DFT results

When Ta2Si in I4/mcm (-1.2% uniaxial strain along [100]) is calculated with MACE-MPA-0 (machine-learned potential), the E_strained − E_unstrained is 1.921 meV/atom and the longitudinal stress in uniaxial tension (+) or compression (−) is -3.134 GPa. We ran HSE06 on Sr6PbO8 in Fm-3m and found that its calculated E_g^dir is 3.059 eV. We ran r²SCAN on Zr3Ga in Pm-3n and found that its heat of formation is -0.33 eV per atom. We ran HSE06 on ordered GeAs0.25P0.75 in I4mm and found that its calculated electronic band gap is 0.00 eV.